Simulation summary

According to r2SCAN, the (001) surface of YSc2Te4 in C2/m (6.4 Å film) has a mean NN distance of 2.740 Å, a distance between the top and bottom atomic planes of the slab of 5.735 Å and a closest atom–atom distance of 2.628 Å.
According to HSE06, the (101) surface of Mg3Ge2 in P43212 (9.9 Å film) has a WF of 3.90 eV.
At the HSE06 level, the (110) face of Rh4Co in I4/m (12.5-Å-thick slab) (remark: doubtful: it includes the strain energy of another functional's geometry) shows a surface energy of 2.27 J m⁻².
At the SevenNet-0 (machine-learned potential) level, a substitutional Sb impurity at the Si site (site 1 of 2) in LaYSiO5 in Pc (substituted fraction x = 1/4) shows a substitutional energy of 6.04 eV.
According to PET-OMat-S (machine-learned potential), VWMoGe6 in Fmm2 has a volume of 15.3 Å^3/atom.
At the r2SCAN+SOC level, Sc2Au3Ag in P4mm shows a near-Fermi-level density of states (DOS, window half-width ≈ 0.2 eV) of 0.339 states/eV per atom.
According to PBEsol, CoSb2O6 (cobalt antimonate) in P-31m (remark: not the ground state) has a K0 of 145 GPa.
According to PBEsol, a substitutional Ir impurity at the Co site in TiCoNiZn in I-4m2 (substituted fraction x = 1/8) has a substitutional energy of -0.58 eV.
At the LDA level, a substitutional S impurity at the Se site in Y6Te3Se2 in C2/m (substituted fraction x = 1/6) (remark: doubtful: it includes the strain energy of another functional's geometry) shows a substitutional energy of -0.80 eV.
At the LDA level, Ta2Fe3Co in P63/mmc shows a magnetization M of 0.68 μB/atom.
According to r2SCAN, the (110) face of Pt5Zn in P4/mmm (9.7-Å-thick slab) (remark: doubtful) has a near-Fermi-level density of states (DOS, window half-width ≈ 0.2 eV) of 1.120 states/eV per atom.
At the r2SCAN+D3(BJ) level, Bi substituting for Sn (site 1 of 2) in Ta2Sn3Se10 in P-1 (1 in 6) shows a lattice parameter along the a axis of 3.708 Å, a unit-cell edge length b of 7.220 Å, a unit-cell parameter c of 14.55 Å, a mean distance between the dopant and its 6 nearest neighbours of 2.845 Å and a lattice volume change on a per-atom basis of 1.311 %.